Simulation summary

compound  symmetry  case  method  remark  result
beta-Ga2O3  C2/m  La on Ga's site, octahedral Ga site, neutral  DFT-HSE06  -  distance between La and its 6th closest O neighbour 2.43 Å; bond-stretching force constant k between La and its 6th closest O atom 3.9 eV/Å²
ZnInGaO4  R3m  La on Zn's site, ordered model, charge +1  DFT-PBEsol  its small supercell probably lowers the symmetry  nearest-neighbor La–O distance 2.20 Å; spring constant for stretching between lanthanum and the closest oxygen atom 9.1 eV/Å²; distance between La and its 2nd closest neighboring O atom 2.24 Å; La–O stretching force constant for the 2nd nearest O atom 8.2 eV/Å²; lanthanum–oxygen separation for the 3rd to 4th closest neighbouring oxygen atoms 2.26 Å; k_stretch(La–O) for the 3rd–4th nearest O 7.7 eV/Å²